Simulation summary

Task: estimate the r²SCAN+rVV10 result for the reaction N-H* + MoCp2H2 → N-MoH2(C5H5)* + CpH (MoCp2H2 = bis(cyclopentadienyl)dihydridomolybdenum) on a-Si3N4 surface bearing 4.3 NH2 groups and 4.3 NH groups per nm² (in-plane cell area 1.16 nm²) (remark: its edge-sharing tetrahedra may be unusually reactive; one patch of a glass that a learned potential made; the slab has a lower form).
Answer: length of the Mo-N bond created by the reaction, measured in the product 1.91 Å

Q: What does r²SCAN+rVV10 give for the reaction N-H* + MoCp2H2 → N-MoH2(C5H5)* + CpH (MoCp2H2 = bis(cyclopentadienyl)dihydridomolybdenum) on AlN(0001), with NH2 on three in four of the top Al atoms and NH3 on the rest (1.00 nm² cell) (remark: other bonds change too; the polar slab has an unscreened field)?
A: The length of the Mo-N bond created by the reaction, measured in the product is 2.28 Å.